crystal  system  functional  remark  electron affinity [eV]
Bi3SbTe6  freestanding sheet  PBE0@PBE  -  3.90
Sb2STe2  freestanding sheet, -0.75% equibiaxial in-plane strain  HSE06  doubtful  3.76
PtSe2  freestanding sheet  PW91  -  4.43
GeSe  freestanding sheet, -1.5% equibiaxial in-plane strain  PBE  -  3.69